First-principles data

NbW3Ni4Ge4 (Pm), -0.75% biaxial strain in the (001) plane
functional: SevenNet-l3i5 (machine-learned potential)
strain-induced change in total energy: 0.934 meV/atom
⟨σ_∥⟩ (tension positive): -1.465 GPa

hafnium cobalt silicide (HfCoSi) (Pnma, No. 62), under biaxial strain of -1.2% in the (001) plane
functional: PET-OMat-S (machine-learned potential)
strain-induced change in total energy: 3.666 meV/atom
⟨σ_∥⟩ (tension positive): -3.386 GPa

strontium aluminum niobium oxide (Sr2AlNbO6) (Fm-3m, No. 225), +2.25% equibiaxial strain in (111), other strain components zero
functional: PET-OMat-S (machine-learned potential)
strain-induced change in total energy: 14.75 meV/atom
⟨σ_∥⟩ (tension positive): 8.176 GPa

W (Pm-3n, No. 223), -1.5% [110] uniaxial strain, lateral dimensions fixed
functional: PET-OMat-S (machine-learned potential)
strain-induced change in total energy: 5.290 meV/atom
uniaxial stress σ (positive in tension): -7.009 GPa

copper tin telluride (Cu2SnTe3) (Imm2, No. 44), under biaxial strain of +1% in the (010) plane
functional: SevenNet-l3i5 (machine-learned potential)
strain-induced change in total energy: 1.228 meV/atom
⟨σ_∥⟩ (tension positive): 0.671 GPa

TiNBr (R-3m, No. 166), under biaxial strain of -0.75% in the (0001) plane
functional: PET-OMat-S+D3(BJ) (machine-learned potential)
strain-induced change in total energy: 1.228 meV/atom
⟨σ_∥⟩ (tension positive): -1.684 GPa

Ta3Zr2Fe2 intermetallic (C2/m, No. 12), +2.4% equibiaxial strain in (001), other strain components zero
functional: PET-OMAD-S (machine-learned potential)
strain-induced change in total energy: 19.12 meV/atom
⟨σ_∥⟩ (tension positive): 7.167 GPa

Ag6GeSO8 (I4_1/amd, No. 141), under biaxial strain of +0.5% in the (001) plane
functional: SevenNet-l3i5 (machine-learned potential)
strain-induced change in total energy: 0.132 meV/atom
⟨σ_∥⟩ (tension positive): 0.282 GPa

indium gallium arsenide (InGa6As7) (R3m, No. 160), under biaxial strain of -2.4% in the (0001) plane
functional: DFT (PBEsol)
strain-induced change in total energy: 13.64 meV/atom
⟨σ_∥⟩ (tension positive): -3.920 GPa

cubic CaSiO3 perovskite, -4.5% [001] uniaxial strain, lateral dimensions fixed
functional: PET-OMat-S (machine-learned potential)
strain-induced change in total energy: 23.52 meV/atom
uniaxial stress σ (positive in tension): -19.14 GPa

Sc3Hf2ZrRu3Ir3 (Imm2, No. 44), under biaxial strain of -0.75% in the (010) plane
functional: MACE-MPA-0 (machine-learned potential)
strain-induced change in total energy: 1.871 meV/atom
⟨σ_∥⟩ (tension positive): -2.383 GPa

MgZnSn2P4O16 (C2/m, No. 12), under biaxial strain of +1.5% in the (001) plane
functional: MACE-MPA-0 (machine-learned potential)
strain-induced change in total energy: 4.035 meV/atom
⟨σ_∥⟩ (tension positive): 3.432 GPa

Mn2Ni3 intermetallic (R-3m, No. 166), under biaxial strain of -2.4% in the (10-10) plane
functional: DFT (PBEsol)
remark: doubtful: the reference from which the result counts may be unsound
strain-induced change in total energy: 12.90 meV/atom

Hf2V3Rh intermetallic (R-3m, No. 166), under biaxial strain of -0.5% in the (0001) plane
functional: PET-OMAD-S (machine-learned potential)
strain-induced change in total energy: 0.571 meV/atom
⟨σ_∥⟩ (tension positive): -1.173 GPa

A15 V3Sn, -1.5% equibiaxial strain in (111), other strain components zero
functional: CHGNet 0.3.0 (machine-learned potential)
strain-induced change in total energy: 5.995 meV/atom
⟨σ_∥⟩ (tension positive): -4.825 GPa

Hf5N4 (I4/m), -3.6% biaxial strain in the (110) plane
functional: DFT (r2SCAN)
remark: doubtful
strain-induced change in total energy: 53.49 meV/atom